[r2SCAN] extra Ir atom in densified amorphous SiO₂, net charge 0, mean of per-cell minimum-energy sites (remark: this method missed its lab check; the glass is a bond-switching model): distance from Ir to its nearest neighbor = 1.93 Å
[r2SCAN] single interstitial Ir atom in a-Hf₂Si₂O₅N₂, net charge +1, mean of per-cell minimum-energy sites (remark: this method missed its lab check; a learned potential made the glass): distance from Ir to its nearest neighbor = 2.05 Å
[r2SCAN] single interstitial Ir atom in a-Zr₂Al₂O₇, net charge +3, mean of per-cell minimum-energy sites (remark: this method missed its lab check; a learned potential made the glass): distance from Ir to its nearest neighbor = 2.00 Å
[r2SCAN] single interstitial Ir atom in a-TiSi₂O₆, net charge +2, mean of per-cell minimum-energy sites (remark: this method missed its lab check; a learned potential made the glass): distance from Ir to its nearest neighbor = 1.92 Å
[r2SCAN] single interstitial Ir atom in a-AlN, net charge 0, mean of per-cell minimum-energy sites (remark: this method missed its lab check; a learned potential made the glass): distance from Ir to its nearest neighbor = 2.02 Å